{"compound": "Si(100)-(2×1), with one H on each dimer atom", "system": "reaction Si-H* + SiH4 → Si-SiH3* + H2 (ligand exchange on a hydrogen-ended surface), 1.18 nm² cell", "method": "HSE06-D3(BJ)//r²SCAN+rVV10", "remark": "its k-points omit Γ, so the gap may be too wide", "post-reaction slab LUMO (vs. vacuum, any volatile product removed) [eV]": -3.39}
{"compound": "low-cristobalite SiO₂(101) carrying 4.9 single (Q³) SiOH groups per 100 Å²", "system": "reaction O-H* + GeCl4 → O-GeCl3* + HCl (first ligand exchange), slab area 1.63 nm² per cell", "method": "HSE06-D3(BJ)//r²SCAN+rVV10", "post-reaction slab LUMO (vs. vacuum, any volatile product removed) [eV]": -2.62}
{"compound": "Ge(111):H (1 H per top Ge)", "system": "etch step (*Ge)SiH2F + H2O(g) → *GeH + SiH2F(OH)(g) (H2O breaking the last Si-Ge back bond), supercell cross-section 1.25 nm²", "method": "r²SCAN+rVV10", "remark": "its k-points omit Γ, so the gap may be too wide", "E_LUMO of the reacted slab (E_vac = 0, any gas product removed) [eV]": -3.20}
{"compound": "otherwise Cl-covered Si(001)-2×1", "system": "reaction Br* + H* → HBr(g) (recombinative desorption) at the two atoms of one dimer (Ge-Br and Ge-H), 2.36 nm² cell", "method": "HSE06-D3(BJ)//r²SCAN+rVV10", "remark": "its k-points omit Γ, so the gap may be too wide", "post-reaction slab LUMO (vs. vacuum, any volatile product removed) [eV]": -4.83}